La4Tl3 (R-3) was studied in DFT-r2SCAN, where its formation energy equals -0.5 eV per atom.